Simulation summary

the gas-phase dissociative electron attachment e⁻ + TiCp(OH)3 → Ti(OH)3 + Cp⁻ by B2GP-PLYP-D3(BJ)//ωB97X-D3(BJ) (remark: not checked against measurements) → 0 K thermochemical limit for the reaction 1.27 eV
gas-phase dissociative ionization e⁻ + Nb(NtBu)Cl3 → NbCl3 + NtBu⁺ (rearranged) + 2 e⁻ by ωB97M-V//ωB97X-D3(BJ) (remark: not checked against measurements; the double hybrid and the other functionals disagree) → 0 K thermochemical limit for the reaction 11.46 eV